DFT results

- α-quartz SiO2 (P3221), C on Si's site next to interstitial Li, charge 0, C1 symmetry, atom: the defect's C, with 3 O as neighbours: r²SCAN Einstein wavenumber ν̃_E in the stiffest direction with the remaining atoms held fixed 1070 cm-1, Einstein wavenumber along the intermediate principal axis (all other atoms fixed) 930 cm-1, lowest principal Einstein frequency of the atom with the rest of the lattice held fixed 708 cm-1
- monoclinic ZrO₂, Mg at the Zr position complexed with Cl at the O position (Mg_Zr–Cl_O), charge +3, at a 3-fold site of O, C1 symmetry, atom: the defect's Cl, with 2 O, 1 Mg and 3 Zr as neighbours: HSE06 at r2SCAN's lattice Einstein wavenumber ν̃_E in the stiffest direction with the remaining atoms held fixed 528 cm-1
- hexagonal GaN, H interstitial complexed with Ge at the Ga position (Hᵢ–Ge_Ga), charge 0, Cs symmetry, atom: the defect's H, with 1 Ge and 2 Ga as neighbours: r²SCAN Einstein wavenumber ν̃_E in the stiffest direction with the remaining atoms held fixed 1700 cm-1, Einstein wavenumber along the intermediate principal axis (all other atoms fixed) 1360 cm-1, lowest principal Einstein frequency of the atom with the rest of the lattice held fixed 1241 cm-1
- 4H-SiC, H interstitial complexed with P at the Si position (Hᵢ–P_Si), 4H polytype, charge 0, Cs symmetry, atom: the defect's P, with 1 H and 4 C as neighbours: r²SCAN Einstein wavenumber ν̃_E in the stiffest direction with the remaining atoms held fixed 532 cm-1, Einstein wavenumber along the intermediate principal axis (all other atoms fixed) 530 cm-1, lowest principal Einstein frequency of the atom with the rest of the lattice held fixed 393 cm-1
- corundum (Al₂O₃), O self-interstitial complexed with Ga at the Al position (Oᵢ–Ga_Al), charge 0, C1 symmetry, atom: the defect's O, with 1 O and 2 Al as neighbours: r²SCAN Einstein wavenumber ν̃_E in the stiffest direction with the remaining atoms held fixed 763 cm-1, Einstein wavenumber along the intermediate principal axis (all other atoms fixed) 541 cm-1, lowest principal Einstein frequency of the atom with the rest of the lattice held fixed 430 cm-1
- diamond cubic Si, Si self-interstitial (Siᵢ), charge +2, Td symmetry, atom: the defect's Si, with 10 Si as neighbours: PBEsol at r2SCAN's lattice largest wavenumber from the one-atom partial Hessian (rest of the 64-site supercell frozen, one k-point) 241 cm-1
- beta-Si₃N₄, O interstitial complexed with the Si vacancy (Oᵢ–V_Si), charge -3, Cs symmetry, atom: the defect's O, with 1 N as neighbours: RPBE at r2SCAN's lattice (remark: the defect has a further local mode, which wasn't calculated) Einstein wavenumber ν̃_E in the stiffest direction with the remaining atoms held fixed 764 cm-1
- monoclinic HfO2 (P21/c), Si on Hf's site next to interstitial O, charge 0, at a 4-fold site of O, C1 symmetry, atom: the defect's Si, with 5 O as neighbours: r²SCAN Einstein wavenumber ν̃_E in the stiffest direction with the remaining atoms held fixed 570 cm-1, Einstein wavenumber along the intermediate principal axis (all other atoms fixed) 530 cm-1, lowest principal Einstein frequency of the atom with the rest of the lattice held fixed 478 cm-1